DFT results

* Ag2In2S3Se (C2): DFT-r2SCAN mean atomic volume 25.4 Å³ per atom
* AlCu2Nb (P4mm): DFT-r2SCAN phonon-induced electrical resistivity parallel to the basal plane at room temperature 10.35 micro-ohm cm, ρph(300 K) along c 12.54 micro-ohm cm, electron-phonon coupling constant λ 0.236, mean free path le of conduction electrons at room temperature 11.95 nm
* SnPtS3Se (Pm): evGW@r2SCAN calculated band-gap energy 1.86 eV
* CoGa2Nb (P4/mmm), -3% strain along the [100] axis, no transverse cell relaxation: HSE12s magnetization M 0.39 μ_B/atom